Computed values

| formula | symmetry | system | method | remark | ²⁹Si isotropic hyperfine coupling constant [MHz] | anisotropic HF interaction constant b for ²⁹Si (defined by A∥ = a + 2b) [MHz] |
|---|---|---|---|---|---|---|
| diamond cubic Si | Fd-3m | Te on Si's site next to a vacancy of Si, charge -1, spin 1/2, about Cs symmetry, nucleus: Si with 4 Si at 2.36 to 2.37 Å, 6.15 Å from the atom with the most spin, mean of 2 alike | DD-PBE0 on HSE06 geometries | the isotropic part lacks core polarization | -8.89 | -1.71 |